formula & symmetry & system & method & remark & result \\
\hline
(10-10)-oriented hcp Zn surface & #194 & 6.8 Å film & LDA (VWN) & doubtful & density of states within about 0.4 eV of the Fermi level 0.321 states/eV per atom \\
AgAs2PtSr2 & #187 & Cd replacing Ag (CdAg), 1 in 4 & GGA-PBEsol & doubtful & density of states within about 0.4 eV of the Fermi level 0.266 states/eV per atom \\
ordered W0.5Mo0.5Te2 & #11 & P replacing Te (PTe) (site 4 of 4), 12.5% P & optB88-vdW & - & density of states within about 0.4 eV of the Fermi level 0.389 states/eV per atom \\
HfRh3 & #221 & Zr replacing Hf (ZrHf), 1 in 8 & revTPSS & - & density of states within about 0.4 eV of the Fermi level 0.834 states/eV per atom \\
rhombohedral B2Mo & - & neutral H interstitial (H_i), 24-atom cell & GGA-PBE & - & density of states within about 0.4 eV of the Fermi level 0.276 states/eV per atom \\
Al3Ti & #12 & - & r²SCAN & - & density of states within about 0.4 eV of the Fermi level 0.325 states/eV per atom \\
Chevrel-phase InMo6Se8 & #148 & B replacing Se (BSe) (3-fold site), 1 in 16 & WC & - & density of states within about 0.4 eV of the Fermi level 0.517 states/eV per atom \\
TiP-type AsZr & #194 & Si replacing As (SiAs) (site 1 of 2), 1 in 16 & GGA-PBEsol & - & density of states within about 0.4 eV of the Fermi level 0.334 states/eV per atom \\
P & #64 & Se substitutional (SeP), 1 in 24 & r²SCAN+rVV10 & - & density of states within about 0.4 eV of the Fermi level 0.156 states/eV per atom \\
C2SiW & #156 & In replacing W (InW) (site 2 of 2), 12.5% In & rVV10 & - & density of states within about 0.4 eV of the Fermi level 0.354 states/eV per atom \\
CGePb2 & #160 & N replacing C (NC), 1 in 7 & GGA-PBE & - & density of states within about 0.4 eV of the Fermi level 0.349 states/eV per atom \\
GeSi3TaTi3 & #25 & In replacing Ge (InGe), 1 in 4 & GGA-PBE & - & density of states within about 0.4 eV of the Fermi level 0.612 states/eV per atom \\
rock-salt CSc & - & neutral vacant Sc site (VSc), 54-atom cell & r²SCAN & - & density of states within about 0.4 eV of the Fermi level 0.680 states/eV per atom \\
La5Sb3 & #193 & Pb replacing Sb (PbSb), 1 in 12 & r²SCAN+SOC & - & density of states within about 0.4 eV of the Fermi level 0.952 states/eV per atom \\
MnFe2Co2Ni7 & P2/m & - & GGA-PBEsol & - & density of states within about 0.4 eV of the Fermi level 0.947 states/eV per atom; spin polarisation near the Fermi level -17.80 %; largest spin moment on one atom 2.841 μB; energy of mixing from Mn3Co2Ni7 and Fe3Co2Ni7 in the P2/m structure 1.518 meV/atom \\
Heusler Au2InLu & - & Ag replacing Au (AgAu), 1 in 16 & r²SCAN & - & density of states within about 0.4 eV of the Fermi level 0.338 states/eV per atom \\